Fd-3m LiZn(111) on P42/nmc ZrO2(101) by r2SCAN+rVV10 (remark: this method failed a lab check: work of separation) -> work of separation 0.839 J/m²
CuSe2 (001) [Pnnm] on Rh (111) [Fm-3m], lattice match 3 by r2SCAN+rVV10 -> work of separation 2.88 J/m², shortest distance across 2.37 Å, contact potential -0.0122 eV
LaOF (100) [P4/nmm] on TaON (111) [P21/c] by r2SCAN+rVV10 -> work of separation 1.10 J/m², shortest distance across 1.97 Å, interface dipole -2.66 eV
AuSn (10-11) [P63/mmc] on Ba2OTe (001) [P4/nmm] by r2SCAN+rVV10 (remark: this method failed a lab check: work of separation) -> work of separation 0.760 J/m²
BaF2 (111) [Fm-3m] on CaF2 (111) [Fm-3m] by r2SCAN+rVV10 -> work of separation 0.457 J/m², shortest distance across 2.20 Å, interface dipole -0.357 eV
TbHg (111) [Pm-3m] on Sr3P2O8 (0001) [R-3m] by r2SCAN+rVV10 (remark: this method failed a lab check: work of separation) -> work of separation 1.25 J/m²
Ta2AlC (0001) [P63/mmc] on Bi2Se3 (0001) [R-3m] by r2SCAN+rVV10 (remark: this method failed a lab check: work of separation) -> work of separation 2.61 J/m²
Gd2BiO2 (001) [I4/mmm] on TiC (100) [Fm-3m] by r2SCAN+rVV10 -> work of separation 2.25 J/m², shortest distance across 2.61 Å, contact potential -0.590 eV
PtSn2 (111) [Fm-3m] on CaMg2N2 (0001) [P-3m1] by r2SCAN+rVV10 (remark: this method failed a lab check: work of separation) -> work of separation 0.816 J/m²
P4/mmm MnGa(001) on Pnma Sb2S3(100) by r2SCAN+rVV10 (remark: this method failed a lab check: work of separation) -> work of separation 2.22 J/m²
Im-3m Mo(110) on P-31m BaSb2O6(10-11) by r2SCAN+rVV10 (remark: this method failed a lab check: work of separation) -> work of separation 2.64 J/m²
CeO2 (110) [Fm-3m] on LaGaO3 (001) [Pnma] by r2SCAN+rVV10 -> work of separation 1.52 J/m², shortest distance across 2.29 Å, interface dipole -1.54 eV
CoSi2 (110) [Fm-3m] on TaSi2 (10-10) [P6422] by r2SCAN+rVV10 -> work of separation 3.35 J/m², shortest distance across 2.33 Å, contact potential 1.15 eV
Fm-3m Ag(100) on P63mc CdSe(10-10), fit 4 by r2SCAN+rVV10 (remark: this method failed a lab check: work of separation) -> work of separation 0.903 J/m²
Y2C (0001) [R-3m] on YH2 (111) [Fm-3m] by r2SCAN+rVV10 -> work of separation 1.67 J/m², shortest distance across 2.30 Å, contact potential 1.05 eV
PbTi3O7 (001) [P21/m] on Bi2GeTe4 (0001) [R-3m] by r2SCAN+rVV10 -> work of separation 0.317 J/m², shortest distance across 3.18 Å, interface dipole 0.268 eV
P-3m1 Nd2O2Se(01-11) on P4/nmm LaSF(001) by r2SCAN+rVV10 -> work of separation 1.17 J/m², shortest distance across 2.43 Å, interface dipole -1.25 eV
ZrPtGe (001) [Pnma] on TiN (100) [Fm-3m] by r2SCAN+rVV10 -> work of separation 1.74 J/m², shortest distance across 2.08 Å, contact potential 1.67 eV
W (110) [Pm-3n] on Sr3GeO (100) [Pnma] by r2SCAN+rVV10 (remark: this method failed a lab check: work of separation) -> work of separation 2.11 J/m²
MgSiN2 (100) [Pna21] on RbErS2 (10-11) [R-3m] by r2SCAN+rVV10 -> work of separation 0.798 J/m², shortest distance across 2.26 Å, interface dipole 1.64 eV
YGa2 (0001) [P6/mmm] on Cu (111) [Fm-3m] by r2SCAN+rVV10 -> work of separation 2.57 J/m², shortest distance across 2.55 Å, contact potential -0.950 eV
CdP2 (100) [Pna21] on ZnO (11-20) [P63mc] by r2SCAN+rVV10 -> work of separation 0.869 J/m², shortest distance across 2.35 Å, interface dipole -0.340 eV
PtCoO2 (01-12) [R-3m] on BaMoO3 (110) [Pm-3m] by r2SCAN+rVV10 -> work of separation 1.23 J/m², shortest distance across 1.82 Å, contact potential 1.68 eV
P63/mmc Ti2GaC(0001) on P42/mnm TaO2(110) by r2SCAN+rVV10 -> work of separation 3.56 J/m², shortest distance across 1.87 Å, contact potential 0.566 eV